Computed values

According to DFT (r2SCAN), the IrGa₃ (100) surface in No. 136 (9.7 Å film) has a vacuum work function of 4.80 eV.

According to rVV10, the B27 TiSi (100) surface (12.9 Å film) has a vacuum work function of 3.22 eV.

According to BLYP, the Cr₂AsSb (11-20) surface in No. 187 (5.7 Å film) has a vacuum work function of 4.10 eV.

According to DFT (PBEsol), the LuS (10-10) surface in No. 194 (15.7 Å film) has a vacuum work function of 3.71 eV.